DFT results

We ran DD-r²SCAN on a substitutional gold atom next to vanadium in an interstitial position in c-Si (spin state with total moment 2 μB for defect charge 0 and 3 μB for defect charge -1) (remark: from an extrapolated curve; such barriers missed their lab check, and real ones can be far lower) and found that its classical barrier for electron capture at charge state 0 (configuration-coordinate diagram) is 0.26 eV. When a titanium–vacancy defect pair (Ti_Ga–V_O) in beta-Ga₂O₃ (C2/m) (Ga site with 6 O neighbours at a mean 2.00 Å and O site with 4 Ga neighbours at a mean 2.01 Å, magnetic moment 0 μ_B at q = +3 and 1 μ_B at q = +2) is calculated with HSE (remark: one charge is never the lowest (negative U); the pair isn't bound at some charges; the host also self-traps holes; such barriers missed their lab check, and real ones can be far lower), the height of the crossing point above the initial-state minimum in the configuration coordinate diagram, hole capture at q = +2 is 0.85 eV and the Marcus activation energy for hole capture by the defect in charge state +2 is 0.73 eV. We ran HSE on a calcium–vacancy defect pair (Ca_Hf–V_O) in monoclinic HfO₂ (P2₁/c) (O sublattice position coordinated by 3 Hf atoms, mean separation 2.08 Å, total spin magnetization 1 μB (charge state -1), 0 μB (charge state -2), metastable state of the -2 defect) (remark: such barriers missed their lab check, and real ones can be far lower) and found that its classical barrier for electron capture at charge state -1 (configuration-coordinate diagram) is 0.01 eV and its Marcus activation energy for electron capture by the defect in charge state -1 is 0.01 eV. We ran HISS on a cobalt substitutional on titanium in antiferrodistortive SrTiO₃ (spin state with total moment 1 μB for defect charge 0 and 2 μB for defect charge -1, metastable form of the defect at charge -1) (remark: the spin is unsure; a lower electronic state was found; depends on the cell's size; may include a distortion of the host itself; from an extrapolated curve; such barriers missed their lab check, and real ones can be far lower) and found that its classical barrier for electron capture at charge state 0 (configuration-coordinate diagram) is 0.33 eV.